* monoclinic C10H8N3O6V in #5: RS-DDH calculated VBM–CBM gap 5.47 eV
* orthorhombic InGaAsSb in #59, on the lattice of InAlAsSb: WC calculated VBM–CBM gap 0.00 eV
* cubic BaMg2La in #225, on the lattice of CaMg2La: GGA-PBEsol calculated VBM–CBM gap 0.00 eV
* orthorhombic Mg3In2Ge3 in #71, on the lattice of Mg3In2Sn3: r²SCAN calculated VBM–CBM gap 0.00 eV